Simulation summary

We ran PBEsol ΔSCF on HSE06 geometries on an O atom (bonded to 1 O at 1.48 Å and 2 In at 2.07 to 2.44 Å; 2.8 Å from the defect's centre; 5.8 Å into the amorphous InGa3Zn2O8 from the other interface) at interstitial O (charge 0; 6.4 Å into the amorphous InGa3Zn2O8 from the interface) in a stack of a-Al2O3/a-InGa3Zn2O8 stack (remark: atoms' shifts narrowly missed their lab check; one small model of the interface; includes a wider rearrangement of the stack; atoms move off their sites; a final state kept from drawing electrons into an empty level) and found that its core-level O 1s binding-energy shift (relative to the same atom without the defect) is 1.42 eV, its initial-state part of the O 1s shift (relative to the same atom without the defect) is 1.11 eV and its final-state (screening) part of the O 1s shift (relative to the same atom without the defect) is 0.31 eV.
When an O atom (of a hydroxyl; neighbours Zn at 2.05 Å (which has 4 O), Zn at 2.13 Å (4 O), Zn at 2.47 Å (5 O); H at 0.965 Å; 0.97 Å from the defect) at interstitial H (charge -1; as a hydroxyl; nearest metals Zn at 2.4 Å, Zn at 2.6 Å, Zn at 2.7 Å, Zn at 2.7 Å and Zn at 2.7 Å) in amorphous Ga-Zn-O with Ga:Zn = 1:5 is calculated with LAK ΔSCF on r²SCAN geometries (remark: a learned potential made the glass; metals trap two of the electrons, and in HSE06 such forms are almost never as stable as charge +1; includes a lasting rearrangement of the glass; without the cell's charged background, about 0.2 eV higher per unit of positive charge), the core-level O 1s binding-energy shift (relative to its element's mean in the defect-free film) is 0.91 eV.
We ran r²SCAN ΔSCF on HSE06 geometries on an O atom (bonded to 1 Si at 1.62 Å and 1 Al at 1.69 Å with an angle of 133°; bonded to the added Al; 0.1 Å into the amorphous SiO2 from the Si0.75Ge0.25/SiO2 interface at the channel's lower face) at a Si dangling bond (backed by two Ge and one O) with Al in place of the Si (charge 0; 0.7 Å into the Si0.75Ge0.25 from the Si0.75Ge0.25/SiO2 interface at the channel's lower face) in a stack of HfO2/SiO2/Si0.75Ge0.25(001) (channel strained to Si) (remark: atoms' shifts narrowly missed their lab check; one small model of the interface; the alloy is an ordered stand-in) and found that its core-level O 1s binding-energy shift (relative to the same atom without the defect) is -0.61 eV.
When an O atom (bonded to 1 Mo at 1.93 Å and 1 Hf at 1.98 Å with an angle of 111°; 2.4 Å from the defect's centre; 2.0 Å into the monoclinic HfO2(010) from the electrode's outer plane) at interstitial H (4.1 Å into the monoclinic HfO2(010) from the electrode's outer plane) in a stack of monoclinic HfO2(010) between Mo(110) electrodes with 5.6 more O per nm² is calculated with PBEsol ΔSCF on r²SCAN geometries (remark: atoms' shifts narrowly missed their lab check; one small model of the interface; includes a wider rearrangement of the stack; atoms move off their sites; the shift's zero is unsure by a few tenths of an eV), the core-level O 1s binding-energy shift (relative to the mean line 3 to 5.5 Å from the metal in the monoclinic HfO2(010) without the defect) is -1.38 eV, the initial-state part of the O 1s shift (relative to the mean line 3 to 5.5 Å from the metal in the monoclinic HfO2(010) without the defect) is -0.54 eV and the final-state (screening) part of the O 1s shift (relative to the mean line 3 to 5.5 Å from the metal in the monoclinic HfO2(010) without the defect) is -0.84 eV.